Simulation summary

Q: What does SevenNet-l3i5 (machine-learned potential) give for ordered RbIn$_{0.5}$Ga$_{0.5}$S$_{2}$ (space group P2/m)?
A: The lowest optical-branch frequency at the BZ center (negative for an imaginary mode) is -50.23 cm-1.

Task: estimate the HSE06 hybrid DFT result for CdInSbSe (space group R3m) (fixed CdInAsSe cell).
Answer: theoretical minimum vertical band gap 0.548 eV

Q: What does rVV10 give for VTe2 (space group P-3m1)?
A: The D(E) averaged from about 0.2 eV below to about 0.2 eV above E$_{F}$ is 0.879 states/eV per atom, the Fermi velocity averaged over the Fermi surface is 1.849 10⁵ m/s, the degree of spin polarisation around E$_{F}$ is 73.74 % and the largest on-site spin moment is 1.359 Bohr magnetons.

Task: estimate the DFT (PBEsol) result for La2O2ClBr (space group P4mm) (remark: without LO-TO splitting).
Answer: highest optical phonon frequency at Γ 455 cm-1